Computed values

## low-cristobalite SiO2 (101) facet terminated by single silanols at 4.9/nm², surface O atom (bonded to Si, and to Hf of the adsorbate; 0.3 Å below the adsorbate-free surface's top heavy atom) beside the adsorbed product of the step O-Hf(NEtMe)3* + MeNH2 → O-Hf(NHMe)(NEtMe)2* + HNEtMe (earlier: Hf(NEtMe)4 binds at O-H and loses NEtMe as HNEtMe), at a coverage of 0.61/nm²
HSE06 ΔSCF on r2SCAN+rVV10 geometries results
remark: its lab check passed, but had no case like this; the product may have lower forms
O 1s XPS peak position on a binding-energy scale zeroed at the adsorbate-free surface's vacuum level and calibrated with one measured line: 536.33 eV
EB(O 1s) − EB(substrate O 1s): -1.62 eV